DFT results

With DFT (r2SCAN), we obtain for InCdAsS (R3m) a lowest zone-center optical phonon frequency (negative if imaginary) of 42.79 1/cm.